First-principles data

* Al2CuRu (P4/mmm, #123): r²SCAN N(E) within ~0.2 eV of EF 0.278 states/eV per atom, avg. Fermi velocity vF 7.011 10⁵ m/s, GH 97.46 GPa, modulus of elasticity (Hill average) 246.3 GPa, elastic tensor component C11 279.2 GPa, elastic tensor component C12 126.8 GPa
* InLi (Pm-3m, #221), on the lattice of LiAg: PBE N(E) within ~0.2 eV of EF 0.235 states/eV per atom, avg. Fermi velocity vF 13.18 10⁵ m/s, Drude ħω_p (rms average over x, y and z) 8.351 eV, direction-averaged resistivity scaling figure of merit (ρ0λ) 9.691 10⁻¹⁶ Ω m²